{"formula": "GaBiS", "sg": "C2/m", "xc": "HSE06+D3", "computed energy band gap [eV]": 0.7}
{"formula": "Hg2 Se2 Te1 Zn1", "sg": "I-4m2", "xc": "LDA", "V/N [Å^3/atom]": 27}
{"formula": "Ga2 Ir1 Mn2 Ni3", "sg": "P-4m2", "xc": "LDA", "magnetic moment per atom [μ_B/atom]": 0.9}
{"formula": "As2 Ba1 O6", "sg": "C2/c", "xc": "r2SCAN0", "computed energy band gap [eV]": 6.0}
{"formula": "ZnSnO3", "sg": "R32", "xc": "rMS-RPBEl", "electron band mass [mₑ]": 0.18}
{"formula": "C12H10Cl2HgN2O4", "sg": "P-1", "case": "biaxially strained by -3% in the (001) plane", "xc": "LDA", "computed minimum direct band gap [eV]": 2.117}
{"formula": "CeAu2Si2", "sg": "I4/mmm", "case": "on the lattice of CeCu2Si2", "xc": "MS2", "density of electronic states g(E) within roughly 0.2 eV on either side of the Fermi level [states/eV per atom]": 1.049}
{"formula": "ZrW2HfC4", "sg": "C2/m", "xc": "r2SCAN", "V/N [Å^3/atom]": 11}